{"formula": "amorphous InZnO_x (In/Zn = 1/2)", "case": "O atom (bonded to 1 In and 2 Zn; to 2 In and 2 Zn without the defect; 3.00 Å from the defect) at an O vacancy holding one H (charge -1; as H on metal; the missing O was bonded to 4 Zn; nearest metals Zn at 1.7 Å, Zn at 1.7 Å, Zn at 1.9 Å, Zn at 2.3 Å and Zn at 3.2 Å)", "xc": "r2SCAN", "remark": "such values missed their lab check; a learned potential made the glass; it may ionize in a larger cell; metals trap two of the electrons, and in HSE06 such forms are almost never as stable as charge +1", "¹⁷O NMR quadrupolar coupling parameter C_Q [MHz]": -2.53, "EFG asymmetry parameter η": 0.53}
{"formula": "non-crystalline In–Ga–Zn oxide with [In]:[Ga]:[Zn] = 1:2:1", "case": "O atom (bonded to 2 In and 2 Ga; 3.96 Å from the defect) at interstitial H (charge +1; as a hydroxyl; nearest metals Ga at 2.4 Å, Zn at 2.6 Å, Ga at 2.7 Å, Ga at 3.3 Å and In at 3.4 Å)", "xc": "HSE06 on r2SCAN geometries", "remark": "such values missed their lab check; a learned potential made the glass", "¹⁷O NMR quadrupolar coupling parameter C_Q [MHz]": 2.93}
{"formula": "amorphous In-Ga oxide (In:Ga = 3:1)", "case": "O atom (bonded to 1 In and 2 Ga; to 3 In and 1 Ga without the defect; 1.88 Å from the defect) at an O vacancy (charge +2; the missing O was bonded to 2 In and 2 Ga; nearest metals Ga at 2.0 Å, Ga at 2.1 Å, In at 2.6 Å, In at 2.7 Å and In at 3.6 Å)", "xc": "r2SCAN", "remark": "such values missed their lab check; a learned potential made the glass", "¹⁷O NMR quadrupolar coupling parameter C_Q [MHz]": 5.93, "EFG asymmetry parameter η": 0.34}
{"formula": "non-crystalline In–Ga–Zn oxide with [In]:[Ga]:[Zn] = 5:1:3", "case": "O atom (bonded to 2 In, 1 Ga and 1 Zn; 2.94 Å from the defect) at interstitial H (charge -1; as a hydroxyl; nearest metals Zn at 2.5 Å, Zn at 2.8 Å, In at 2.8 Å, In at 2.8 Å and Zn at 2.8 Å)", "xc": "HSE06 on r2SCAN geometries", "remark": "such values missed their lab check; a learned potential made the glass; it may ionize in a larger cell; metals trap two of the electrons, and in HSE06 such forms are almost never as stable as charge +1; includes a lasting rearrangement of the glass", "¹⁷O NMR quadrupolar coupling parameter C_Q [MHz]": -2.11}
{"formula": "amorphous GaZnO_x (Ga/Zn = 1/5)", "case": "O atom (bonded to 1 Ga and 3 Zn; 2.81 Å from the defect) at an O vacancy holding one H (charge +1; as H on metal; the missing O was bonded to 1 Ga and 2 Zn; nearest metals Ga at 1.7 Å, Zn at 1.9 Å, Zn at 2.1 Å, Ga at 3.2 Å and Zn at 3.2 Å)", "xc": "LAK on r2SCAN geometries", "remark": "such values missed their lab check; a learned potential made the glass", "¹⁷O NMR quadrupolar coupling parameter C_Q [MHz]": -2.91}
{"formula": "non-crystalline In–Ga–Zn oxide with [In]:[Ga]:[Zn] = 1:1:4", "case": "O atom (bonded to 4 Zn; 3.43 Å from the defect) at an O vacancy (charge +2; the missing O was bonded to 4 Zn; nearest metals Zn at 1.9 Å, Zn at 2.0 Å, Zn at 2.2 Å, Zn at 2.5 Å and Zn at 3.4 Å)", "xc": "HSE06 on r2SCAN geometries", "remark": "such values missed their lab check; a learned potential made the glass; includes a lasting rearrangement of the glass; the sign means little, as η is near 1", "¹⁷O NMR quadrupolar coupling parameter C_Q [MHz]": -2.22}
{"formula": "amorphous InGaO_x (In/Ga = 1/2)", "case": "O atom (bonded to 3 Ga at 1.88 to 1.92 Å), non-defective cell, melt-quench realization 4", "xc": "r2SCAN with semicore states", "remark": "such values missed their lab check; a learned potential made the glass", "¹⁷O NMR quadrupolar coupling parameter C_Q [MHz]": 5.03}
{"formula": "amorphous In-Ga-Zn oxide (In:Ga:Zn = 5:1:6)", "case": "O atom (bonded to 1 In and 3 Zn; 3.63 Å from the defect) at interstitial H (charge -1; as a hydroxyl; nearest metals Zn at 2.5 Å, Zn at 2.6 Å, Ga at 2.7 Å, In at 2.7 Å and In at 2.8 Å)", "xc": "r2SCAN", "remark": "such values missed their lab check; a learned potential made the glass; it may ionize in a larger cell; metals trap two of the electrons, and in HSE06 such forms are almost never as stable as charge +1; includes a lasting rearrangement of the glass", "¹⁷O NMR quadrupolar coupling parameter C_Q [MHz]": 3.04, "EFG asymmetry parameter η": 0.55}
{"formula": "amorphous In-Zn oxide (In:Zn = 2:1)", "case": "O atom (bonded to 3 In and 1 Zn; 3.78 Å from the defect) at interstitial H (charge +1; as a hydroxyl; nearest metals Zn at 2.3 Å, In at 2.6 Å, In at 2.7 Å, In at 2.8 Å and In at 3.0 Å)", "xc": "LAK on r2SCAN geometries", "remark": "such values missed their lab check; a learned potential made the glass", "¹⁷O NMR quadrupolar coupling parameter C_Q [MHz]": 2.51}
{"formula": "amorphous Ga-Zn oxide (Ga:Zn = 1:1)", "case": "O atom (bonded to 1 Ga and 3 Zn; 2.31 Å from the defect) at interstitial H (charge -1; as H on metal; nearest metals Ga at 1.5 Å, Zn at 2.1 Å, Ga at 2.7 Å, Zn at 2.9 Å and Ga at 3.1 Å)", "xc": "LAK on r2SCAN geometries", "remark": "such values missed their lab check; a learned potential made the glass; usually not the lowest form at this charge", "¹⁷O NMR quadrupolar coupling parameter C_Q [MHz]": -2.26}
{"formula": "amorphous InGaO_x (In/Ga = 2/1)", "case": "O atom (bonded to 2 In and 2 Ga; 2.69 Å from the defect) at an O vacancy holding one H (charge +1; as H on metal; the missing O was bonded to 1 In and 2 Ga; nearest metals In at 1.6 Å, Ga at 1.9 Å, Ga at 3.2 Å, In at 3.2 Å and Ga at 3.3 Å)", "xc": "LAK on r2SCAN geometries", "remark": "such values missed their lab check; a learned potential made the glass; includes a lasting rearrangement of the glass", "¹⁷O NMR quadrupolar coupling parameter C_Q [MHz]": 1.31}
{"formula": "non-crystalline In–Ga–Zn oxide with [In]:[Ga]:[Zn] = 3:2:1", "case": "O atom (bonded to 1 In and 2 Ga; 2.56 Å from the defect) at an O vacancy (charge +2; the missing O was bonded to 1 In, 1 Ga and 2 Zn; nearest metals In at 2.2 Å, Zn at 2.3 Å, Ga at 2.5 Å, Zn at 2.6 Å and In at 3.6 Å)", "xc": "r2SCAN", "remark": "such values missed their lab check; a learned potential made the glass; includes a lasting rearrangement of the glass", "¹⁷O NMR quadrupolar coupling parameter C_Q [MHz]": -4.68, "EFG asymmetry parameter η": 0.87}
{"formula": "non-crystalline In–Ga–Zn oxide with [In]:[Ga]:[Zn] = 4:2:3", "case": "O atom (neighbours Zn at 1.90 Å (which has 4 O), Zn at 1.95 Å (4 O), In at 2.20 Å (5 O), In at 2.32 Å (6 O); 2.52 Å from the defect) at an O vacancy with one H 3.4 Å away (charge -1; as H on metal; the missing O was bonded to 1 In, 1 Ga and 2 Zn; the metals nearest to the vacant site are In at 1.4 Å, In at 2.1 Å, In at 2.1 Å, Zn at 3.0 Å and Ga at 3.4 Å)", "xc": "HSE06 on r2SCAN geometries", "remark": "such values missed their lab check; a learned potential made the glass; metals trap two of the electrons, and in HSE06 such forms are almost never as stable as charge +1", "¹⁷O NMR quadrupolar coupling parameter C_Q [MHz]": -1.85, "EFG asymmetry parameter η": 0.22}
{"formula": "amorphous Ga-Zn oxide (Ga:Zn = 2:1)", "case": "O atom (bonded to 3 Ga; 2.96 Å from the defect) at interstitial H (charge +1; as a hydroxyl; nearest metals Ga at 2.4 Å, Ga at 2.4 Å, Ga at 2.6 Å, Ga at 2.9 Å and Ga at 2.9 Å)", "xc": "LAK on r2SCAN geometries", "remark": "such values missed their lab check; a learned potential made the glass; includes a lasting rearrangement of the glass", "¹⁷O NMR quadrupolar coupling parameter C_Q [MHz]": 5.19}
{"formula": "non-crystalline In–Ga–Zn oxide with [In]:[Ga]:[Zn] = 2:3:1", "case": "O atom (bonded to 1 In, 1 Ga and 1 Zn; 3.39 Å from the defect) at an O vacancy (charge 0; the missing O was bonded to 2 Ga and 1 Zn; nearest metals Ga at 1.5 Å, Zn at 1.8 Å, In at 2.5 Å, Ga at 3.0 Å and Zn at 3.2 Å)", "xc": "r2SCAN", "remark": "such values missed their lab check; a learned potential made the glass", "¹⁷O NMR quadrupolar coupling parameter C_Q [MHz]": 1.77, "EFG asymmetry parameter η": 0.28}
{"formula": "non-crystalline In–Ga–Zn oxide with [In]:[Ga]:[Zn] = 1:3:6", "case": "O atom (bonded to 4 Zn; 2.15 Å from the defect) at an O vacancy (charge +2; the missing O was bonded to 1 Ga and 3 Zn; nearest metals Zn at 2.0 Å, Zn at 2.0 Å, Ga at 2.2 Å, Zn at 2.8 Å and Ga at 3.0 Å)", "xc": "LAK on r2SCAN geometries", "remark": "such values missed their lab check; a learned potential made the glass; includes a lasting rearrangement of the glass", "¹⁷O NMR quadrupolar coupling parameter C_Q [MHz]": 2.09}
{"formula": "amorphous GaZnO_x (Ga/Zn = 1/2)", "case": "O atom (bonded to 2 Ga and 1 Zn at 1.83 to 1.98 Å), non-defective cell, melt-quench realization 4", "xc": "r2SCAN with semicore states", "remark": "such values missed their lab check; a learned potential made the glass", "¹⁷O NMR quadrupolar coupling parameter C_Q [MHz]": 5.77}
{"formula": "amorphous phase of InGaZnO4 (270 K/ps quench)", "case": "O atom (neighbours Zn at 1.91 Å (which has 4 O), In at 2.11 Å (5 O), In at 2.15 Å (3 O); 3.48 Å from the defect) at an O vacancy with one H 4.0 Å away (charge -1; as H on metal; the missing O was bonded to 2 In and 1 Ga; the metals nearest to the vacant site are Zn at 1.7 Å, In at 2.0 Å, In at 2.5 Å, Zn at 3.0 Å and Ga at 3.5 Å)", "xc": "LAK on r2SCAN geometries", "remark": "such values missed their lab check; a learned potential made the glass; it may ionize in a larger cell; metals trap two of the electrons, and in HSE06 such forms are almost never as stable as charge +1", "¹⁷O NMR quadrupolar coupling parameter C_Q [MHz]": 4.81, "EFG asymmetry parameter η": 0.44}
{"formula": "amorphous In-Ga-Zn oxide (In:Ga:Zn = 2:1:2)", "case": "O atom (bonded to 2 In and 1 Ga; 3.07 Å from the defect) at interstitial H (charge -1; as H on metal; nearest metals In at 1.8 Å, In at 2.0 Å, Zn at 2.4 Å, Zn at 2.7 Å and In at 3.2 Å)", "xc": "HSE06 on r2SCAN geometries", "remark": "such values missed their lab check; a learned potential made the glass; usually not the lowest form at this charge", "¹⁷O NMR quadrupolar coupling parameter C_Q [MHz]": 4.41}
{"formula": "amorphous Ga2O3", "case": "O atom (bonded to 4 Ga; 3.75 Å from the defect) at an O vacancy holding two H (charge +2; as one H on metal and a hydroxyl; the missing O was bonded to 3 Ga; nearest metals Ga at 1.7 Å, Ga at 2.1 Å, Ga at 2.9 Å, Ga at 3.3 Å and Ga at 3.4 Å)", "xc": "LAK on r2SCAN geometries", "remark": "such values missed their lab check; a learned potential made the glass; the sign means little, as η is near 1", "¹⁷O NMR quadrupolar coupling parameter C_Q [MHz]": -2.49}
{"formula": "amorphous In-Ga-Zn oxide (In:Ga:Zn = 3:1:1)", "case": "O atom (bonded to 3 In and 1 Ga at 1.83 to 2.29 Å), defect-free, quenched sample 8", "xc": "r2SCAN with semicore states", "remark": "such values missed their lab check; a learned potential made the glass", "¹⁷O NMR quadrupolar coupling parameter C_Q [MHz]": 2.27}
{"formula": "amorphous InZnO_x (In/Zn = 1/5)", "case": "O atom (bonded to 2 In and 1 Zn; to 2 In and 2 Zn without the defect; 2.91 Å from the defect) at an O vacancy holding two H (charge +2; as one H on metal and a hydroxyl; the missing O was bonded to 4 Zn; nearest metals Zn at 1.7 Å, Zn at 2.0 Å, Zn at 2.2 Å, Zn at 2.6 Å and In at 3.1 Å)", "xc": "LAK on r2SCAN geometries", "remark": "such values missed their lab check; a learned potential made the glass; includes a lasting rearrangement of the glass", "¹⁷O NMR quadrupolar coupling parameter C_Q [MHz]": 2.51}
{"formula": "non-crystalline In–Ga–Zn oxide with [In]:[Ga]:[Zn] = 2:1:3", "case": "O atom (bonded to 2 In and 2 Zn; 3.85 Å from the defect) at an O vacancy (charge 0; the missing O was bonded to 3 In; nearest metals In at 1.9 Å, In at 2.0 Å, In at 2.6 Å, Ga at 2.7 Å and Ga at 3.2 Å)", "xc": "r2SCAN", "remark": "such values missed their lab check; a learned potential made the glass", "¹⁷O NMR quadrupolar coupling parameter C_Q [MHz]": 1.63, "EFG asymmetry parameter η": 0.81}
{"formula": "non-crystalline In–Ga–Zn oxide with [In]:[Ga]:[Zn] = 10:1:1", "case": "O atom (bonded to 3 In; 3.57 Å from the defect) at interstitial H (charge -1; as H on metal; nearest metals In at 1.8 Å, In at 2.8 Å, Zn at 2.9 Å, Ga at 3.2 Å and In at 3.2 Å)", "xc": "LAK on r2SCAN geometries", "remark": "such values missed their lab check; a learned potential made the glass; usually not the lowest form at this charge; includes a lasting rearrangement of the glass; the sign means little, as η is near 1", "¹⁷O NMR quadrupolar coupling parameter C_Q [MHz]": -4.35}